Calculated properties

- NaSeF5 [Pnma]: DFT (r2SCAN) energy above hull 0.0 meV/atom, cohesive energy 3.32 eV/atom, density 3.20 g/cm³